A sheet of Ga2TeSe (P63mc) (2 layers) was studied in r2SCAN+D3(BJ) (remark: doubtful), where its CBM effective mass equals 0.16 m0.

Within DFT (PBE), SnGe2N4 (P2_1/m, no. 11) is found to have a CBM effective mass of 0.17 m0.

Within PBE+D3(BJ), a freestanding sheet of InSbSTe2 (R3m, no. 160) (1-layer) (remark: doubtful: the gap is so narrow that the bands may be inverted) is found to have a CBM effective mass of 0.25 m0.

Within mBJ, Mg2Zn2SiGeS8 (C2/m, no. 12) is found to have a CBM effective mass of 0.46 m0.

HfGe5N4O6 (Cm, no. 8) was studied in r2SCAN+rVV10, where its CBM effective mass equals 0.29 m0.

Within DFT (PBE), LaSi2TaO8 (I-4m2, no. 119) (remark: doubtful) is found to have a CBM effective mass of 2.23 m0.

HgMg5S4Se2 (Cm, no. 8) was studied in DFT (PBE), where its CBM effective mass equals 0.22 m0.

InAlGaN3 (Cm, no. 8) was studied in DFT (PBE), where its CBM effective mass equals 0.15 m0.

Within DFT-LDA, Cs2SiCl6 (Fm-3m, no. 225) is found to have a CBM effective mass of 0.66 m0.

BaSrHfTiO6 (Pmmm, no. 47) was studied in DFT (PBE), where its CBM effective mass equals 0.68 m0.

Within rev-vdW-DF2, theophrastite (H2NiO2) is found to have a CBM effective mass of 1.54 m0.

Within revPBE, ScInGeSiO7 (P1, no. 1) is found to have a CBM effective mass of 0.45 m0.

HfSnSiGeO8 (I-4, no. 82) was studied in r2SCAN meta-GGA, where its CBM effective mass equals 0.39 m0.

Within DFT-LDA, In4Ga4AsP7 (Pm) is found to have a CBM effective mass of 0.06 m0.

InGa2Al2AsSb4 (C2) was studied in r2SCAN meta-GGA (remark: doubtful), where its CBM effective mass equals 0.16 m0.

MgSn3PbSe3Te2 (Cm, no. 8) was studied in DFT (PBE) (remark: doubtful: the gap is so narrow that the bands may be inverted), where its CBM effective mass equals 0.20 m0.

Within DFT-LDA, rock-salt lithium chloride is found to have a CBM effective mass of 0.47 m0.

Al4AsP3 (P-43m) was studied in DFT (PBE), where its CBM effective mass equals 0.30 m0.

Within DFT (PBEsol), NaLiAl2Si4O12 (C2) is found to have a CBM effective mass of 0.44 m0.

Na2Sr6BiSbO12 (R-3, no. 148) was studied in PBE+D4, where its CBM effective mass equals 0.60 m0.

Mo3S4Se2 (Cm, no. 8) was studied in PBE+D3(BJ) (remark: doubtful), where its CBM effective mass equals 0.61 m0.

Within DFT (PBE), Na3Ta2NbO9 (P-3m1, no. 164) is found to have a CBM effective mass of 0.42 m0.

Within DFT (PBEsol), InGaAl2O6 (R3, no. 146) is found to have a CBM effective mass of 0.29 m0.

A freestanding sheet of β-gallium monosulfide (P6_3/mmc, no. 194) (N = 2 layers) was studied in r2SCAN+rVV10, where its CBM effective mass equals 0.54 m0.